Simulation summary

We ran r2SCAN50 on Cd2 Hg2 Mg5 Se10 Zn1 (space group Pm, no. 6) (remark: doubtful: it includes the strain energy of another functional's geometry) and found that its energy of mixing from CdHgZn3Se5 and CdHgMg3Se5 in the R3m structure is 2.475 meV/atom.